Simulation summary

formula; symmetry; system; method; remark; result
barium bismuthate (BaBiO3); P-1; -; OFR2; doubtful: it includes the strain energy of another functional's geometry; formation enthalpy -1.9 eV/atom
Mg3La2Pd2; C2/m; (100)-oriented surface, 4.8 Å thin film; r2SCAN meta-GGA; -; "average distance from each atom to its closest neighbor 2.648 Å; extent of the slab's atomic coordinates along the surface normal 2.981 Å; shortest interatomic distance 2.606 Å"
MoPt9Cu2; P4/mmm; neutral Mo vacancy (V_Mo), 48-atom host supercell; r2SCAN meta-GGA; -; "mean radial shift ⟨Δr⟩ of the defect's first neighbours (negative if inward) -0.016 Å; largest host-atom relaxation distance 0.030 Å"
TiPt7; C2/m; Zr at the Ti position (Zr_Ti), 1 out of 4; rev-vdW-DF2; -; N(E) within ~0.4 eV of E_F 0.844 states/eV per atom